Calculations on monoclinic Zn2V2O7(021) covered by cubic CeO2(110) with r²SCAN+rVV10 yield a work of separation per unit area of 1.14 J m⁻², a smallest cross-interface atomic separation of 2.00 Å and an interface dipole barrier of -2.88 eV.
Calculations on monoclinic HfO2(111) covered by face-centered cubic Pt(100), coincidence cell 2 with r²SCAN+rVV10 (remark: this method failed a lab check: work of separation) yield a work of separation per unit area of 1.45 J m⁻².
With r²SCAN+rVV10, we obtain for P63/mmc WSe2(0001) on Cmcm BaPdS2(010) a work of separation per unit area of 0.423 J m⁻², a smallest cross-interface atomic separation of 3.43 Å and an interface dipole barrier of 0.594 eV.
With r²SCAN+rVV10, we obtain for tetragonal SrCu2O2(100) covered by cubic MgAl2O4(111) a work of separation per unit area of 2.80 J m⁻², a smallest cross-interface atomic separation of 1.72 Å and an interface dipole barrier of -0.999 eV.
Calculations on hexagonal CuAlO2(10-10) covered by cubic AgBr(100) with r²SCAN+rVV10 yield a work of separation per unit area of 0.539 J m⁻², a smallest cross-interface atomic separation of 2.70 Å and an interface dipole barrier of -0.0602 eV.
With r²SCAN+rVV10, we obtain for Cmc21 Ca3Ti2O7(110) on 4H SiC(11-20) a work of separation per unit area of 2.45 J m⁻², a smallest cross-interface atomic separation of 1.67 Å and an interface dipole barrier of -2.57 eV.
Calculations on orthorhombic Bi2TeO5(100) covered by cubic CaS(100) with r²SCAN+rVV10 yield a work of separation per unit area of 0.642 J m⁻², a smallest cross-interface atomic separation of 2.43 Å and an interface dipole barrier of 0.204 eV.
Calculations on tetragonal Ba3SiO5(110) covered by hexagonal ZnO(11-20) with r²SCAN+rVV10 yield a work of separation per unit area of 1.59 J m⁻², a smallest cross-interface atomic separation of 1.91 Å and an interface dipole barrier of 2.12 eV.